DFT results

Pt in place of one Al atom 2.1 Å below the Al/Ni-terminated NiAl(110) surface by BEEF-vdW on rescaled rev-vdW-DF2 geometries (remark: the same calculation in rev-vdW-DF2 missed its lab check on pure metals) -> substitution energy (Pt taken from solid Pt, Al returned to solid Al) 0.80 eV, segregation energy (from the like site 4.2 Å deep, negative if this site is favored) 0.12 eV
Ti substituting for one Nb atom in the first layer of the Nb(110) surface by BEEF-vdW on rescaled rev-vdW-DF2 geometries (remark: the same calculation in rev-vdW-DF2 missed its lab check on pure metals) -> substitution energy (Ti taken from solid Ti, Nb returned to solid Nb) -0.09 eV, segregation energy (from the like site 4.6 Å deep, negative if this site is favored) -0.17 eV
B substituting for one Si atom at a depth of 0.4 Å in Si-terminated TaSi2(10-12), relaxed B position: off-site by r2SCAN+rVV10 on rescaled rev-vdW-DF2 geometries (remark: the same calculation in rev-vdW-DF2 missed its lab check on pure metals) -> substitution energy (B taken from gaseous BH3 minus 3/2 H2, Si returned to solid Si) -0.03 eV, segregation energy (from the like site 4.2 Å deep, negative if this site is favored) -0.58 eV
O_Al defect 4.9 Å beneath the Al/Sc-terminated (111) surface of Al3Sc, relaxed O position: off-site by BEEF-vdW on rescaled rev-vdW-DF2 geometries (remark: the same calculation in rev-vdW-DF2 missed its lab check on pure metals) -> substitution energy (O taken from gaseous H2O minus H2, Al returned to solid Al) 0.59 eV
Ni in place of one Si atom 1.5 Å below the Si-terminated IrSi(011) surface, axes b < a < c by BEEF-vdW on rescaled rev-vdW-DF2 geometries (remark: the same calculation in rev-vdW-DF2 missed its lab check on pure metals) -> substitution energy (Ni taken from ferromagnetic solid Ni, Si returned to solid Si) 2.29 eV, segregation energy (from the like site 4.5 Å deep, negative if this site is favored) -0.34 eV
Ga on W's site in amorphous W2N, mean over sites by r²SCAN (remark: not checked against measurements; a learned potential made the glass) -> substitution energy (against bulk Ga and bulk W) -0.25 eV
Ir-for-Ta substitution in amorphous TaC, unweighted average over sites by RPBE on r2SCAN geometries (remark: not checked against measurements; a learned potential made the glass) -> substitution energy (against bulk Ir and bulk Ta) 1.83 eV
one Br atom filling a monovacancy 2.2 Å beneath the Ta(110) surface by r2SCAN+rVV10 on rescaled rev-vdW-DF2 geometries (remark: the same calculation in rev-vdW-DF2 missed its lab check on pure metals) -> substitution energy (Br taken from gaseous HBr minus ½ H2, Ta returned to solid Ta) 2.81 eV, segregation energy (from the like site 4.6 Å deep, negative if this site is favored) 0.39 eV
one F atom filling a monovacancy 2.4 Å beneath the Al(111) surface, relaxed F position: off-site by RPBE on rescaled rev-vdW-DF2 geometries (remark: the same calculation in rev-vdW-DF2 missed its lab check on pure metals; metastable, as the impurity lies lower away from the site) -> substitution energy (F taken from gaseous HF minus ½ H2, Al returned to solid Al) 0.42 eV, segregation energy (from the like site 4.7 Å deep, negative if this site is favored) -0.15 eV
W in place of one Ru atom 4.2 Å below the Ru/Si-terminated CsCl-type RuSi(110) surface by rev-vdW-DF2 (remark: this method missed its lab check on pure metals) -> substitution energy (W taken from solid W, Ru returned to solid Ru) 1.77 eV
one Ru atom filling a monovacancy 4.5 Å beneath the Pd(111) surface by rev-vdW-DF2 (remark: this method missed its lab check on pure metals) -> substitution energy (Ru taken from solid Ru, Pd returned to solid Pd) 0.50 eV
Ti in place of one Cu atom 2.1 Å below the Cu(111) surface by r2SCAN+rVV10 on rescaled rev-vdW-DF2 geometries (remark: the same calculation in rev-vdW-DF2 missed its lab check on pure metals) -> substitution energy (Ti taken from solid Ti, Cu returned to solid Cu) 0.28 eV, segregation energy (from the like site 4.1 Å deep, negative if this site is favored) 0.03 eV
single Si_Al defect in the first atomic layer of RuAl(110) (Al/Ru termination) by rev-vdW-DF2 (remark: this method missed its lab check on pure metals) -> substitution energy (Si taken from solid Si, Al returned to solid Al) -0.40 eV, segregation energy (from the like site 4.2 Å deep, negative if this site is favored) -0.04 eV
single F-for-Mo substitution 2.3 Å deep in the Mo/Si-terminated (110) slab of tetragonal MoSi2, relaxed F position: off-site by RPBE on rescaled rev-vdW-DF2 geometries (remark: the same calculation in rev-vdW-DF2 missed its lab check on pure metals) -> substitution energy (F taken from gaseous HF minus ½ H2, Mo returned to solid Mo) 4.41 eV, segregation energy (from the like site 4.6 Å deep, negative if this site is favored) -0.37 eV
Ga substituting for one Al atom at a depth of 5.3 Å in Al-terminated Al3Ta(110) by r2SCAN+rVV10 on rescaled rev-vdW-DF2 geometries (remark: the same calculation in rev-vdW-DF2 missed its lab check on pure metals) -> substitution energy (Ga taken from gaseous GaH3 minus 3/2 H2, Al returned to solid Al) -1.34 eV
W in place of one Ni atom 3.8 Å below the Si-terminated NiSi2(111) surface by r2SCAN+rVV10 on rescaled rev-vdW-DF2 geometries (remark: the same calculation in rev-vdW-DF2 missed its lab check on pure metals) -> substitution energy (W taken from solid W, Ni returned to ferromagnetic solid Ni) 2.74 eV